## amorphous InGaZnO4, O atom (bonded to 2 Ga and 1 Zn; 3.70 Å from the defect) at interstitial H (charge -1; as a hydroxyl; nearest metals Ga at 2.5 Å, Ga at 2.7 Å, In at 2.8 Å, Ga at 3.2 Å and Zn at 3.2 Å)
r2SCAN meta-GGA results
remark: not checked against measurements; a learned potential made the glass; it may ionize in a larger cell; metals trap two of the electrons, and in HSE06 such forms are almost never as stable as charge +1; includes a lasting rearrangement of the glass; without the cell's charged background, about 0.2 eV higher per unit of positive charge; with the core hole its sign may differ
initial-state O 1s binding-energy shift (relative to its element's mean in the defect-free film): -0.50 eV
initial-state O 1s binding-energy shift (relative to the same atom without the defect): 0.09 eV